Crystal & Case & Functional & Remark & Areal density of O(film)–Ru(electrode) contacts [per nm²] & Smallest interatomic separation between film-side O and electrode-side Ru [Å] & Average O(film)–Ru(electrode) contact distance [Å] & Areal density of Zr(film)–Ru(electrode) contacts [per nm²] & Smallest interatomic separation between film-side Zr and electrode-side Ru [Å] & Average Zr(film)–Ru(electrode) contact distance [Å] \\
\hline
a shorted capacitor of polar (Pca21) Hf0.5Zr0.5O2 (111) between Ru(0001) electrodes & 6 cation planes thick, ordered alloy, at -1% biaxial strain, hcp Ru strained to fit the film, abrupt single-domain model, polarization counted from cubic fluorite, at the interface that the polarization points toward & r²SCAN+rVV10 & not checked against measurements & 6.8 & 2.04 & 2.10 & 18.0 & 2.95 & 3.41 \\